formula; symmetry; system; functional; remark; EA [eV]
monoclinic indium titanium fluoride In2TiF6(010); C2/m, no. 12; 7.5 Å thick film; HSEsol; -; 3.93
rhombohedral ordered In0.8Ga0.2As0.2Sb0.8(11-20); R3m, no. 160; 6.7 Å thick film; r2SCAN meta-GGA; -; 4.40
BaBi2O6; Fddd; (010) surface, 6.1 Å film; DFT (PBEsol); -; 5.03
RbMgIrCl6; P312; (11-20) surface, 6.3 Å film; TASK; -; 5.04
silver cobalt chloride AgCoCl3; -; neutral chlorine vacancy (site 1 of 3) in a sheet, 20 atoms/cell; HSEsol; "not the ground state; doubtful"; 4.16
orthorhombic PbBrI(110); Pnma, no. 62; 10.0 Å thick film; DFT (PBEsol); -; 3.51
sodium lithium lead antimonide Na2Li2PbSb2; -; (10-11) slab, about 8 Å thick, orientation given in the ordered crystal's axes, with copper in place of the outermost lithium; HSE06 hybrid DFT; -; 3.43
orthorhombic strontium calcium mercury arsenide SrCaHgAs2(100); Cmc2_1, no. 36; 8.7 Å thick film; PBEsol+D3; -; 3.01
HfWO4; I41md; (110) surface, 9.6 Å film; r2SCAN meta-GGA; -; 4.27
orthorhombic Hg2CdS2Se(010); Cmc2_1, no. 36; 3.6 Å thick film; SG4; -; 4.09
monoclinic ordered In0.5Ga0.5P(010); Cm, no. 8; 8.0 Å thick film; HISS; -; 3.81
tetragonal CrBr2 (chromium dibromide); P4_2/mnm, no. 136; (001) surface plane, 3.7 Å thick film; HISS; -; 3.68